crystal & system & theory & net spin on all the O atoms [electrons] & net spin on all the Tc atoms [electrons] & net spin on all the Zr atoms [electrons] \\
\hline
monoclinic ZrO$_{2}$ & technetium substituting for zirconium (TcZr), charge state -1, total spin 1, approximate point group C1 & PBEsol on HSE06 geometries & 0.34 & 1.62 & 0.03 \\